First-principles data

We ran r²SCAN+rVV10 on La2NiSb2 [P63/mmc] and found that its volume-normalized absorption cross section of a small nanosphere in water (400–700 nm) is 14 μm²/μm³ and its volume-normalized absorption cross section of a small nanosphere in water (700–1350 nm) is 4.8 μm²/μm³.

When La2Ag [I4/mcm] is calculated with r²SCAN, the volume-normalized absorption cross section of a small nanosphere in water (400–700 nm) is 22 μm²/μm³ and the volume-normalized absorption cross section of a small nanosphere in water (700–1350 nm) is 3.5 μm²/μm³.

When tetragonal YB2C2 [I4/mcm, No. 140] is calculated with r²SCAN, the volume-normalized absorption cross section of a small nanosphere in water (400–700 nm) is 19 μm²/μm³ and the volume-normalized absorption cross section of a small nanosphere in water (700–1350 nm) is 22 μm²/μm³.

We ran r²SCAN on GeP3 [Pmm2] and found that its volume-normalized absorption cross section of a small nanosphere in water (400–700 nm) is 8.5 μm²/μm³ and its volume-normalized absorption cross section of a small nanosphere in water (700–1350 nm) is 1.9 μm²/μm³.